Computed values

With a tunnelling model on HSE06 + spin-orbit coupling, we obtain for Sb for Si in plane 2 (site 4, with 3 Ti and 2 Si as neighbours) at a contact of amorphous Ti0.50Si0.50 on Si, sample 11 a log₁₀(ρc in Ω·cm²) of -9.22. Calculations on B in a void of the film (site 1, with 3 Ti and 5 Ge as neighbours) at a contact of amorphous Ti0.50Ge0.50 on Ge, sample 2 with a tunnelling model on HSE06 + spin-orbit coupling yield a log₁₀(ρc in Ω·cm²) of -9.06. Calculations on the B-on-Si defect in atomic layer 4 (site 1, next to 4 Si atoms) of the Si/amorphous Ti₀.₅₀Si₀.₅₀ junction, sample 5 with a tunnelling model on HSE06 + spin-orbit coupling yield a log₁₀(ρc in Ω·cm²) of -9.14. With a tunnelling model on HSE06 + spin-orbit coupling, we obtain for the phosphorus impurity occupying germanium site 3 in plane 5, surrounded by 2 Ge and 2 Si, at an amorphous Ti₀.₅₀(Si,Ge)0.50 contact on Si₀.₅Ge₀.₅ (sample 22) a log₁₀(ρc in Ω·cm²) of -9.48. With a tunnelling model on HSE06 + spin-orbit coupling, we obtain for P substituting for Si in the film (site 8, 4 Ti and 5 Si neighbors) of the amorphous Ti₀.₅₀Si₀.₅₀/Si contact (wide sample 4) a log₁₀(ρc in Ω·cm²) of -9.20. Calculations on In for Si in plane 2 (site 4, with 1 Ti and 4 Si as neighbours) at a contact of amorphous Ti0.50Si0.50 on Si, sample 15 with a tunnelling model on HSE06 + spin-orbit coupling yield a log₁₀(ρc in Ω·cm²) of -8.92. Calculations on the P-on-Si defect in atomic layer 2 (site 2, next to 4 Si atoms) of the Si/amorphous Co₀.₅₀Si₀.₅₀ junction, sample 2 with a tunnelling model on HSE06 + spin-orbit coupling yield a log₁₀(ρc in Ω·cm²) of -9.10. With a tunnelling model on HSE06 + spin-orbit coupling, we obtain for the Si/amorphous Ti₀.₅₀Si₀.₅₀ interface (sample 9) with Ga in place of Si at site 4 of layer 2 (neighboring atoms: 2 Ti and 4 Si) a log₁₀(ρc in Ω·cm²) of -8.24. With a tunnelling model on HSE06 + spin-orbit coupling, we obtain for As for Ge in plane 5 (site 3, with 3 Ge and 1 Si as neighbours) at a contact of amorphous Ti0.50(Si,Ge)0.50 on Si0.5Ge0.5, sample 9 a log₁₀(ρc in Ω·cm²) of -9.51. Calculations on As for Si in the film (site 1, with 4 Ti and 1 Si as neighbours) at a contact of amorphous Ti0.50Si0.50 on Si, sample 1 with a tunnelling model on HSE06 + spin-orbit coupling yield a log₁₀(ρc in Ω·cm²) of -9.25.